Computed values

compound & space group & method & result \\
\hline
C$_{20}$H$_{16}$Cu$_2$N$_4$O$_{21}$V$_8$ & P$\bar{1}$ & r²SCAN+rVV10 & in-plane electron effective mass 44 m_0; electron DOS mass m$_{de}$ 10 m_0; conduction band effective density of states N$_c$ at 300 K 7.9e+20 cm⁻³; energy distance to the next-lowest conduction band with the same spin orientation 0.00 eV; separation between the spin-up and spin-down conduction band minima 0.34 eV; hole effective mass m$_h$* 3.2 m_0 \\
RbNaScF$_5$ & C2/c & r²SCAN shifted to the HSE06 gap & n$_∞$ 1.40; ε$_∞$ 1.97; optical constant n at 589 nm 1.41; optical birefringence (λ → ∞) 0.022; Δn at 589 nm 0.024; V$_d$ 82 \\
C$_{10}$H$_{12}$I$_4$N$_2$Pb & P2$_1$/c & HSE & computed band gap 2.65 eV \\
Zr3Co2CuAl3 & P-62m & r²SCAN & bulk modulus B 137 GPa \\